We ran B3LYP-D4/C-PCM on the third transition state in the aqueous cleavage of the Si-O bond of SiF3-OSiH3 (a cluster model of SiO2) by water (helped by ethylenediamine) (3 further explicit waters, etchant at 1 mol/L, associative path; at this point: Si-O breaks and H transfer) and found that its Si-O distance (bond to the leaving group) is 2.456 Å and its magnitude of the imaginary frequency is 76 cm-1.
We ran DD-RSH-CAM on B-site C in cubic boron nitride [F-43m, cubic] (remark: this method missed its lab check) and found that its highest stable charge is 1 e and its lowest stable charge is -1 e.
We ran RPBE//r²SCAN+rVV10 on the reaction NH3(g) → NH2* + H* (dissociative adsorption) at neighbouring atoms of two dimers in one row (bare Si and bare Si) on otherwise hydrogen-covered silicon (001)-(2×1) surface (2.36 nm² surface cell) (remark: not checked against measurements) and found that its adsorption energy before reaction (negative if bound) is -1.01 eV and its reaction energy (from the separated reactants to the product) is -2.08 eV.
We ran GGA-PBEsol on an isolated Ca adatom on C15-type Al2Ca(100) with Ca termination (without reconstruction, thermodynamically most stable termination) (remark: not checked against measurements; this ideal face wouldn't be stable in equilibrium) and found that its effective formation energy (against the bulk, stoichiometric crystal at 300 °C) is 0.60 eV.
When one Au atom on free-standing pristine graphene, at 6% biaxial tension is calculated with HSE06+rVV10 on r²SCAN+rVV10 geometries (remark: not checked against measurements), the barrier to pass through the sheet from where it lands is 7.65 eV.
When a two-atom system of uncharged Tl and Bi in free space (lowest electronic state found, interaction energy divided by the bare nuclear Coulomb repulsion) is calculated with scalar-relativistic r²SCAN (remark: not checked against measurements), the screening function (0.45 Å apart) is 0.0400, the screening function (0.5 Å apart) is 0.0312, the screening function (0.6 Å apart) is 0.0201, the screening function (0.7 Å apart) is 0.0136, the screening function (0.8 Å apart) is 0.00931 and the screening function (0.9 Å apart) is 0.00650.
We ran transition-state theory on HSE06-D3(BJ)//r²SCAN+rVV10 on bis(cyclopentadienyl)dihydridomolybdenum adsorbed on a full inhibitor layer of acetylacetone (enol) (bound by Hacac + OH* → C5H7O2* + H2O; 3.6 per nm²) on amorphous Al2O3 with 7.2 OH per 100 Å² of surface (1.11 nm² slab cell, gas phase at 10 Pa) (remark: not checked against measurements; one patch of a glass that a learned potential made; the slab has a lower form; with estimated vibrations) and found that its log10 of the equilibrium fractional coverage by the intact molecule, ignoring reactions (250 °C) is -7.5.
We ran r²SCAN+rVV10 on SiH4 adsorbed on zinc-blende ZnS(110), with one H2S for each top Zn, a third of them split into SH and H (adsorbed without dissociation, 0.82/nm²) (remark: the surface is metastable, as it has a lower form) and found that its deformation energy of the surface is 0.00 eV, its deformation energy of the adsorbate is 0.00 eV, its interaction energy of the deformed adsorbate and surface is -0.26 eV, its nonlocal dispersion term of the adsorption energy is -0.14 eV, its zero-point energy change on adsorption is 0.04 eV and its highest harmonic wavenumber of the adsorbate is 2252 cm-1.
We ran ωB97M-V//ωB97X-D3(BJ) on the unimolecular decomposition MnI(CO)3⁻ → I + Mn(CO)3⁻ in vacuum (remark: not checked against measurements; the double hybrid and the other functionals disagree; a ground state's spin is unsure; spin-contaminated) and found that its dissociation energy at 0 K is 3.82 eV.
When the gas-phase reaction MoF3(OH)2 → MoF3(OH) + OH is calculated with CCSD(T)//PBE0-D3(BJ) (remark: not checked against measurements), the bond dissociation enthalpy at 298 K is 339.6 kJ/mol.
We ran rev-vdW-DF2 on SiH2Cl2 adsorbed on silicon-terminated C54-TiSi2(111) after deposition of 8.8 at./nm² of silicon (surface cell area 1.36 nm²) (remark: this method missed its lab check on clean surfaces) and found that its adsorption energy (negative if bound) is -0.36 eV.
We ran r²SCAN-D4//ωB97X-D3(BJ) on the gas-phase dissociative ionization e⁻ + SiMe3(CH2Ph) → SiMe2(CH2Ph)⁺ (rearranged) + CH3 + 2 e⁻ (remark: not checked against measurements) and found that its thermochemical threshold energy at 0 K is 9.47 eV.